DFT results

crystal & symmetry & system & method & remark & formation enthalpy [eV per atom] & experiment \\
\hline
MnP-type PdSi & - & - & DFT-PBE & - & -0.53 & formation enthalpy -57.7 kJ/mol (298 K) \\
Ge2S5SbSc & P3m1 & - & DFT (LDA) & doubtful: it includes the strain energy of another functional's geometry & -0.80 & - \\
wurtzite MgTe & - & - & DFT (LDA) & doubtful: it includes the strain energy of another functional's geometry & -0.84 & formation enthalpy -209.3 kJ/mol (wurtzite, 298 K) \\
Al2Ru & I4/mmm & - & DFT-PBEsol & - & -0.66 & - \\
HfO8TiZr2 & P-1 & - & DFT-PBE & doubtful: it includes the strain energy of another functional's geometry & -3.29 & - \\
Nb6PbSn & Pm-3 & - & DFT-PBEsol & - & -0.08 & - \\
MgO5Zn4 & Cm & - & DFT-PBEsol & - & -1.71 & - \\
CsF4N4RbRe2 & C2 & - & DFT-PBE & doubtful: it includes the strain energy of another functional's geometry & -1.11 & - \\
In6SSe2Te3 & P3m1 & - & SCAN & doubtful: it includes the strain energy of another functional's geometry & -0.51 & - \\
YAl2N3 & Cmc21 & - & DFT-PBE & doubtful: it includes the strain energy of another functional's geometry & -1.37 & - \\
InNPSc & R3m & - & DFT-PBEsol & - & -0.65 & - \\
AlO3Y & R-3c & - & SCAN & - & -3.73 & AlO3Y (perovskite, Pnma): formation enthalpy -1813.4 kJ/mol (298 K) \\
Mg2SeTe & Pmn21 & - & WC & doubtful: it includes the strain energy of another functional's geometry & -1.02 & - \\
C8Nb4Ta3V & Cm & - & DFT-r2SCAN & - & -0.25 & - \\
As2Ga3InN2 & Pm & - & DFT-PBEsol & - & -0.14 & - \\
cotunnite-type CaF2 & - & - & DFT-PBEsol & - & -3.93 & CaF2 (fluorite, Fm-3m): formation enthalpy -1215 kJ/mol (298 K) \\
Br3Cl5Zr2 & P1 & - & PBE+D3(BJ) & - & -1.81 & - \\
CdGeO4Zn & Pmma & - & DFT-PBEsol & - & -1.46 & - \\
GeS2Se2Sn & C2/m & nanosheet, layer count 1 & PET-MAD-S 1.6+D3(BJ) (machine-learned potential) & - & -0.28 & - \\
NbO5V & Pmc21 & - & DFT-PBE & - & -2.41 & - \\
Al3Co & Pm-3m & - & DFT-r2SCAN & doubtful: it includes the strain energy of another functional's geometry & -0.19 & Al3Co (phase not stated): formation enthalpy -36.4 kcal/mol (298 K) \\
W2Se3Te & C2/m & sheet, 1 layer & r2SCAN+D3(BJ) & - & -0.38 & - \\
Co3Ge2Se2 & R-3m & - & WC & - & -0.07 & - \\
Ag8KRbSe3Te3 & Pmm2 & - & DFT-PBEsol & - & -0.27 & - \\